Calculated properties

G0W0+BSE run on cesium potassium iodide (CsK2I3) in P-3m1, #164 finished: refractive index at 589 nm with excitons = 1.743
HSE06+BSE run on ytterbium oxyselenide in P-3m1, #164, pressure: 3 GPa finished: refractive index at 589 nm with excitons = 2.359
HSE06+BSE run on Al6Se5S in P3m1, at 1 GPa finished: refractive index at 589 nm with excitons = 2.901
HSE06+BSE run on xenon in P63/mmc, #194, pressure: 8 GPa finished: refractive index at 589 nm with excitons = 2.013 [expt.: Xe (solid, Fm-3m) at ambient pressure: refractive index 1.485 (at 589 nm, 80 K)]